{"compound": "PuCa2TlCl8", "space_group": "#10", "method": "r2SCAN+U", "V/N [Å^3/atom]": 30.8}
{"compound": "GaY4Si3", "space_group": "#25", "method": "r²SCAN", "V/N [Å^3/atom]": 22.3}
{"compound": "PtRhMoTa", "space_group": "#47", "method": "r²SCAN", "V/N [Å^3/atom]": 15.3}
{"compound": "C14H16CuN2O6", "space_group": "#14", "method": "r2SCAN+rVV10", "V/N [Å^3/atom]": 9.0}
{"compound": "LiNaSbCl6", "space_group": "#163", "method": "r2SCAN+rVV10", "V/N [Å^3/atom]": 24.2}
{"compound": "Pd5ScLaSi2", "space_group": "#123", "method": "r²SCAN", "V/N [Å^3/atom]": 17.3}
{"compound": "YMgSn", "space_group": "I4/mmm", "method": "r²SCAN", "V/N [Å^3/atom]": 25.6}
{"compound": "TcCs2Br6", "space_group": "#225", "method": "r2SCAN+rVV10", "V/N [Å^3/atom]": 33.3}